First-principles data

Mg₁₉BeSe₁₉S (space group R3m), gap: G0W0, wavelength: 589, thickness: 500
functional: G₀W₀@r2SCAN
calculated Eg (G0W0, target gap for shifting the spectrum): 1.71 eV
calculated electronic energy gap Eg in the G0W0 approximation: 1.71 eV

zinc-blende GaN (space group F-43m), temperature: 300, bands: hse06, carriers: holes, doping: 19
functional: strained cells' levels (r2SCAN, without spin-orbit coupling)
hole deformation potential Ξh: 1.8 eV

Ba₁₁InSb₂As₇ (space group Iba2)
functional: r2SCAN+rVV10
calculated energy gap: 1.12 eV

ScTe₂ (space group Immm), spin-orbit: if heavy
functional: the Boltzmann equation for a metal (r2SCAN, scaled by Ziman's formula, with PBEsol's spin-orbit correction)
phonon-limited resistivity at 77 K from the Ziman formula (r2SCAN, including any spin-orbit correction): 8.66 μΩ cm

LaBiFe₂O₆ (space group R3), (11-20)-oriented surface
functional: r2SCAN+U
surface energy: 1.17 J/m²

BaLaThCu3Sb4 (space group I212121)
functional: r2SCAN+rVV10
rigidity modulus: 48 GPa
Young's modulus (Y): 118 GPa

MgRhIn (space group P4₂/mmc)
functional: PBEsol, harmonic
lowest non-acoustic phonon frequency at Γ using the PBEsol functional (negative values denote imaginary modes): 81 cm^-1
PBEsol maximum zone-center phonon frequency without the nonanalytic term: 303 cm^-1
min ωph(q) over cell-doubling q (PBEsol, < 0 if imaginary): -20 cm^-1
most negative imaginary-mode wavenumber calculated with the PBEsol functional (0 if none): -20 cm^-1
highest phonon frequency calculated with PBEsol: 311 cm^-1

Mo₂Tc (space group I4/mmm), (100)-oriented surface
functional: r2SCAN+rVV10
work function φ: 4.06 eV

Ge3P4 (space group P-43m), (100) surface
functional: r2SCAN meta-GGA
surface energy: 0.60 J/m²

Cs₈In₂₇Sb₁₉ (space group R3), temperature: 300
functional: Boltzmann equation in r2SCAN+rVV10
BTE-calculated mean phonon thermal conductivity κph at 300 K using the r²SCAN functional: 0.68 W m⁻¹ K⁻¹
lattice thermal conductivity along the least conductive direction at 300 K (BTE, r2SCAN): 0.68 W m⁻¹ K⁻¹
highest-to-lowest directional ratio of lattice thermal conductivity κl at 300 K obtained by solving the BTE with r2SCAN force constants: 1.04
mode-averaged phonon linewidth normalized by frequency at 300 K in r2SCAN with van der Waals corrections: 1.7 %
off-diagonal share of the phonon thermal conductivity at 300 K (r2SCAN including dispersion interactions): 20 %

Al₂Ti₂GeO₉ (space group C2/c)
functional: a fit to the RPA's screening (on r2SCAN's bands)
inverse screening length μ: 1.45 Å⁻¹

BaLaSbSe (space group R3m)
functional: HSE06 hybrid DFT
calculated direct band gap: 1.17 eV
calculated density: 5.51 g/cc
energy relative to competing phases: 85 meV/atom

Sr₃LaSi₈ (space group P-4m2), spin-orbit: if heavy
functional: isotropic Eliashberg theory in r2SCAN
superconducting transition temperature from isotropic Eliashberg theory: 0.5 K

Tl₂ZnO₂ (space group P3m1)
functional: HSE06 with spin-orbit coupling
offset of the smallest direct gap above the band gap from the HSE06 hybrid functional with spin-orbit interaction: 0.20 eV
valley splitting at the valence band maximum (HSE06): 85 meV
relative weight of the Rashba component in the HSE06 conduction-band-edge spin texture: 100 %

YZnO2F (space group R3m)
functional: evGW0
calculated energy gap: 6.17 eV

Dy₁₀Se₁₁S₃ (space group P2/m)
functional: r2SCAN+rVV10
majority-minus-minority spin polarisation of the current: 0.00 %
rms Fermi velocity: 5.84 10⁵ m/s
minimum plasma frequency over all directions: 0.75 eV
ρλ product: 69.7 10⁻¹⁶ Ω m²
ρλ along the best axis: 28.2 10⁻¹⁶ Ω m²
ρλ along the worst axis: 439.8 10⁻¹⁶ Ω m²

B1 YS, (100)-oriented surface
functional: r2SCAN meta-GGA
work function φ: 2.25 eV

ErWB₄ (space group P6/mmm), (10-11)-oriented surface
functional: r2SCAN meta-GGA
work function φ: 3.82 eV

Bi2PtAuO7 (space group Imma), (011) surface
functional: r2SCAN meta-GGA
surface energy: 0.56 J/m²

Mg₄V₂O₉ (space group P-3c1)
functional: r2SCAN meta-GGA
calculated energy gap: 2.33 eV

TaW2 (space group Fmmm)
functional: r2SCAN meta-GGA
compression modulus: 278 GPa

MgIn₄P₄Te (space group P1)
functional: r2SCAN+rVV10
magnetization M: 0.00 Bohr magnetons per atom

TiWN2 (space group P63/mmc), (10-11) surface
functional: DFT (PBEsol)
surface energy: 1.63 J/m²

KBa₂CrNbReO₉ (space group P6₃/mmc)
functional: r2SCAN meta-GGA
remark: the magnetic order is undecided
magnetization M: 0.00 Bohr magnetons per atom

CoIrSb₆ (space group Pccm)
functional: r2SCAN meta-GGA
rigidity modulus: 67 GPa
Young's modulus (Y): 163 GPa

HfAl₃C₃ (space group P6₃/mmc)
functional: r2SCAN meta-GGA
rigidity modulus: 156 GPa
Young's modulus (Y): 370 GPa

wurtzite-derived Mg₂PN₃
functional: Meep, on r2SCAN with the gap of HSE06
WGP ER (λ = 193 nm): 6.1 dB
pass-axis transmittance of the wire grid at 193 nm: 59 %

Lu₂O₂(O₂) (space group C2/m)
functional: r2SCAN meta-GGA
rigidity modulus: 78 GPa
Young's modulus (Y): 203 GPa

Bi₂SnTe₄ (space group R-3m)
functional: HSE06 hybrid DFT
calculated direct band gap: 0.79 eV

GeSiO₄ (space group I-4)
functional: G₀W₀@r2SCAN, with spin-orbit coupling where it matters, averaged at 300 K, over all directions
average hole effective mass (G0W0): 9.80 mₑ

Na9RhSi6O18 (space group R3), (10-11) surface
functional: r2SCAN+rVV10
surface energy: 0.88 J/m²

Ag₃Sn (space group Fm-3m)
functional: DFT (PBEsol)
calculated energy gap: 0.00 eV
measured: Ag3Sn (Pmmn): band gap 0 eV (a metal, no gap)